Compound & Symmetry & Functional & Result \\
\hline
Rb$_{2}$CuTaS$_{4}$ (rubidium copper tantalum sulfide) & Fddd & the Bethe-Salpeter equation (on r²SCAN's bands) & BSE binding energy of the lowest singlet exciton 1.137 eV; splitting between the lowest singlet and the lowest bright exciton 360 meV; energy difference ΔE between the first non-dark singlet state and the lowest singlet state 0.000 meV; total oscillator strength of the lowest bright exciton 0.16 per nm³; first bright exciton's oscillator strength in its most strongly absorbed polarisation 0.5 per nm³; singlet–triplet energy gap ΔE$_{ST}$ 234.0 meV \\
NaTaSe$_{2}$ (sodium tantalum selenide) & P6$_{3}$/mmc & hybrid DFT (HSE06) & calculated E$_{g}$^dir 1.65 eV \\